La2SbTe (R3m); DFT-r2SCAN; calculated band gap: 0.00 eV
La2Y2PSbBi2 (P2/m), -2.4% equibiaxial strain in (100); PET-MAD-S 1.6 (machine-learned potential) (remark: without LO-TO splitting); highest zone-center phonon frequency: 225 cm-1
MgCd3S2Se2 (R3m), 4.5 GPa; DFT (LDA); volume: 23.8 Å³/atom
Hf2WAg (P4/mmm); rev-vdW-DF2; formation energy: -0.05 eV/atom
InSnF5 (Immm); DFT-HSE06; calculated smallest direct gap: 3.927 eV
Sr2TiNbO6 (I4/m); DFT-PBEsol (remark: without LO-TO splitting); highest zone-center phonon frequency: 782 cm-1
Y10PN (P2/m); HISS; calculated band gap: 0.00 eV
Cu2ZnCdV2O8 (C2/m), +3% biaxial strain in the (001) plane; DFT-PBEsol (remark: without LO-TO splitting); highest zone-center phonon frequency: 807 cm-1